Calculated properties

At the PBE level, an ultrathin sheet of BiSb$_{3}$S$_{6}$ (remark: doubtful) shows a CBM depth below vacuum of 3.86 eV.

According to PBEsol, an ultrathin sheet of HfSSe has a CBM depth below vacuum of 5.22 eV.

According to rVV10, a sheet of MnCl2 (on the lattice of CoCl2) has a CBM depth below vacuum of 4.92 eV.

At the HSEsol level, an ultrathin sheet of In$_{2}$BiSbTe$_{6}$ (+1% uniaxial strain along a shortest lattice vector) (remark: doubtful) shows a CBM depth below vacuum of 5.28 eV.

At the PBEsol level, an ultrathin sheet of Bi$_{3}$SbTe$_{6}$ shows a CBM depth below vacuum of 4.41 eV.

According to HSE06@PBE, an ultrathin sheet of gallium selenide (+3% uniaxial strain in its plane, at right angles to a shortest lattice vector) has a CBM depth below vacuum of 3.96 eV.

According to r²SCAN+rVV10, an ultrathin sheet of germanium monosulfide has a CBM depth below vacuum of 3.17 eV.

According to PBEsol, a sheet of Sn3GeS8 (+3% uniaxial strain along a shortest lattice vector, other dimensions held) has a CBM depth below vacuum of 5.65 eV.